Compound	Space group	Theory	Remark	Result
Br₂GeI₄In₂Pb	Cm, No. 8	DFT (r2SCAN)	-	hole mass (harmonic mean over directions) 0.784 m_e; highest zone-centre vibration of the computed cell 154.3 cm⁻¹; energy of mixing from InGeI2Br and InPbI2Br in the Cm structure 7.082 meV/atom
Ge₄MgO₉	C2, No. 5	DFT (r2SCAN)	doubtful	hole mass (harmonic mean over directions) 5.549 m_e